DFT results

SnSiO4 [P2221] by AM05 => mean electron effective mass 0.71 m_e
CuNi2Ta [I-4m2] by HSE12s => density of states within about 0.2 eV of the Fermi level 0.833 states/eV per atom, mean Fermi velocity 2.305 10⁵ m/s
CdAuNaS2 [P3m1] by AM05 => volume 22.3 Å³/atom
WMoNaCs3O8 [P3m1], biaxially strained by +0.5% in the (0001) plane by r2SCAN meta-GGA => energy relative to the unstrained cell 0.207 meV/atom, mean in-plane stress, positive in tension 0.324 GPa